Calculated properties

With DFT-r2SCAN, we obtain for a metal with a share of the trapped electrons at an O vacancy holding one H (charge -1; with two electrons trapped on metals) in amorphous indium gallium zinc oxide with an atomic ratio of In:Ga:Zn = 2:1:2 (remark: such values missed their lab check; a learned potential made the glass; most sites may ionize in a larger cell; some sites include a lasting rearrangement of the glass; most sites are probably less stable than at charge +1) a mean absolute ⁶⁷Zn quadrupolar coupling constant C_Q over 5 sites where that atom is Zn of 25.1 MHz, a smallest absolute ⁶⁷Zn quadrupole coupling constant C_Q among 5 sites occupied by Zn of 13.5 MHz, a ⁶⁷Zn NMR quadrupolar coupling magnitude abs(C_Q), highest of 5 Zn sites of 35.2 MHz and a SD (1σ) of abs(C_Q) for ⁶⁷Zn over 5 Zn sites of 9.4 MHz.

Calculations on the metal atom (of those within 4 Å) whose 1s level changes most at an O vacancy (charge +2) in low-density a-InGaZnO₄ (ρ = 4.75 g/cm³) with HSE06 on r2SCAN geometries (remark: such values missed their lab check; a learned potential made the glass; some sites include a lasting rearrangement of the glass) yield a mean absolute ⁶⁷Zn quadrupolar coupling constant C_Q over 14 sites where that atom is Zn of 46.4 MHz, a smallest absolute ⁶⁷Zn quadrupole coupling constant C_Q among 14 sites occupied by Zn of 15.3 MHz, a ⁶⁷Zn NMR quadrupolar coupling magnitude abs(C_Q), highest of 14 Zn sites of 58.3 MHz, a SD (1σ) of abs(C_Q) for ⁶⁷Zn over 14 Zn sites of 13.3 MHz, an average of abs(C_Q) for zinc-67 over the 10 sites where it is bound to 3 O of 53.4 MHz and an average of abs(C_Q) for zinc-67 over the 4 sites where it is bound to 4 O of 28.8 MHz.

Calculations on the nearest metal to an H on metal at an O vacancy holding two H (charge 0) in amorphous In-Ga-Zn oxide (In:Ga:Zn = 2:1:3) with DFT-r2SCAN (remark: such values missed their lab check; a learned potential made the glass) yield a mean absolute ⁶⁷Zn quadrupolar coupling constant C_Q over 6 sites where that atom is Zn of 28.0 MHz, a smallest absolute ⁶⁷Zn quadrupole coupling constant C_Q among 6 sites occupied by Zn of 10.3 MHz, a ⁶⁷Zn NMR quadrupolar coupling magnitude abs(C_Q), highest of 6 Zn sites of 57.8 MHz and a SD (1σ) of abs(C_Q) for ⁶⁷Zn over 6 Zn sites of 15.9 MHz.